DFT results

The (10-17) surface of MnHfO3 (R-3) (ending in O over Mn, O and HfO, from the bulk band edges) was studied in HSE06, where its ionization potential equals 6.47 eV.
Within r2SCAN+rVV10, a randomly substituted solid solution of BaAgP1−xSbx (x = 0.5) (P63/mmc, no. 194) is found to have a mixing energy per atom (ΔE_mix) of 21.2 meV per atom, a mixing enthalpy interaction parameter of 0.254 eV per shared site, a mass density of 6.25 g/cc and a volume in excess of the Vegard's law prediction of 0.5 %.
A F_i center in anatase TiO2 (I41/amd, no. 141) was studied in r2SCAN with HSE06 band edges, where its ε(+3/+2) − E_v equals 0.23 eV, its E_c − ε(+3/+2) equals 3.41 eV, its ε(+2/+1) − E_v equals 0.73 eV, its E_c − ε(+2/+1) equals 2.91 eV, its ε(+1/−1) − E_v equals 2.19 eV and its E_c − ε(+1/−1) equals 1.45 eV.
The (001) facet of CuRhSnS4 (Imma, no. 74) (top layer 2 S, then 2 Sn and, on the other side, top layer Cu, then Rh2S4) was studied in r2SCAN, where its average surface formation energy equals 0.77 J/m^2, its filled surface-state level above E_v equals 0.39 eV and its mean tensile surface stress averaged over in-plane directions equals 0.5 N/m.
Within r2SCAN, a randomly substituted solid solution of (GaxSb1−x)2O3 (x = 0.875) (C2/m, no. 12) (remark: The cell didn't keep the structure that is given, since its atoms moved up to 1.1 Å from their sites, so its values are those of a distorted form) is found to have an avg. interatomic distance for bonded Ga–O pairs of 1.96 Å and an avg. interatomic distance for bonded Sb–O pairs of 2.24 Å.
The (10-11) surface of Y5Ge3 (P63/mcm) (ending in half a plane of Y over Ge, Y, YGe, Y, Ge and 2 Y) was studied in r2SCAN, where its half the trace of the surface stress tensor (tensile positive) equals 1.0 N/m.
Within HSE06, the La_Ca-V_Ca complex in α-CaF2 (remark: the host may rearrange around La_Ca–v_Ca(+2); a lower state of La_Ca–v_Ca(+2) may be missing; shallow levels aren't counted) is found to have a highest stable charge state q_max of 2 e.
Within r2SCAN+U, a neutral V_Fe center in gamma-NaFeO2 (Fe-rich chemical potentials) is found to have a formation energy of 7.81 eV.
The (111) facet of Ba2TiNbO6 (Fm-3m, no. 225) (top layer a half-occupied layer of Ti, then BaO3) was studied in r2SCAN, where its out-of-plane displacement of outer titanium atoms (positive away from the slab centre) equals -0.39 Å.
Within HSE06, the (100) facet of PbGaO(BO3) (Pnma, no. 62) (top layer O (out of 3 O), then B, 2 O (out of 3 O) and O, from the bulk band edges) is found to have an ionization potential of 7.75 eV.
Within r2SCAN, the (010) facet of beta-AgVO3 (Cm, no. 8) (top layer AgVO3, then AgVO3, from the bulk band edges) is found to have a CBM depth below vacuum of 4.95 eV.
Within r2SCAN, the (11-20) facet of CuPt-ordered Ga2AsP (R3m, no. 160) (top layer Ga2AsP, then Ga2AsP) is found to have an E_CBM − E_SS (lowest unoccupied surface state) of 0.30 eV and a half the trace of the surface stress tensor (tensile positive) of 0.6 N/m.
A Mg_Cu center in Cu2ZnSnSe3S (P1, no. 1) (on the 1a site, fractional coordinates 0, 0, 0) was studied in HSE06, where its ε(+1/0) − E_v equals 0.91 eV and its E_c − ε(+1/0) equals 0.00 eV.
The (210) facet of Mg2TiIr5B2 (P4/mbm, no. 127) (top layer Ir2B2, then Ir) was studied in r2SCAN, where its vacuum work function equals 5.02 eV.
Within r2SCAN+rVV10, the (110) facet of U(P2S6)2 (I41/a, no. 88) (top layer a half-occupied layer of S, then a half-occupied layer of S, S, P, P, S, S, S, U, S, S, S, P, P, S and 2 S) is found to have an out-of-plane displacement of outer sulfur atoms (positive away from the slab centre) of -0.04 Å.
Within r2SCAN, a neutral N vacancy in ScGa7N8 (Cm) (site 4b at 0.03 0.26 0.18, N-rich) is found to have a formation energy of 3.52 eV.
Within r2SCAN, the (001) facet of PrRu2P2 (I4/mmm, no. 139) (top layer a half-occupied layer of Pr, then P) is found to have a surface energy per unit area of 1.09 J/m^2.
Within r2SCAN, a randomly substituted solid solution of BaxCa1−xO (x = 0.754) (Fm-3m, no. 225) is found to have a mixing energy per atom (ΔE_mix) of 69.3 meV per atom, a mixing enthalpy interaction parameter of 0.747 eV per shared site, a mass density of 5.51 g/cc and a volume in excess of the Vegard's law prediction of 1.3 %.
An isolated Si impurity in ScTi2N3 (Immm, no. 71) was studied in r2SCAN (remark: it replaces Sc; with a chemical potential of -3.35 eV for the replaced atom), where its E_sol relative to the pure solute element equals 1.13 eV.
Within r2SCAN, the (110) facet of SrO2 (I4/mmm, no. 139) (top layer SrO2, then SrO2, from the bulk band edges) is found to have an ionization potential of 3.69 eV.
The (0001) facet of In2Bi (P63/mmc, no. 194) (top layer a half-occupied layer of In, then InBi) was studied in r2SCAN+rVV10, where its vacuum work function equals 4.09 eV.
A Mg_Zn center in Mg2HgZnS4 (I-42m, no. 121) was studied in DD-RSH-CAM (remark: further charges may be stable), where its ε(+2/0) − E_v equals 0.57 eV and its E_c − ε(+2/0) equals 2.95 eV.
Within r2SCAN with HSE06 band edges, O on Se's site in Sc2Se3 (Fddd) (site 16e at 0.37 0.12 0.12, in the growth that favours it most) is found to have a defect formation energy E^f for a mid-gap Fermi level of 0.91 eV.
The (100) facet of MoZn7 (Fm-3m, no. 225) (top layer a half-occupied layer of Zn, then MoZn3) was studied in r2SCAN, where its half the trace of the surface stress tensor (tensile positive) equals 1.3 N/m.